DFT (PBEsol) run on SnGeO4 (R-3m) finished: mean electron effective mass = 0.30 electron masses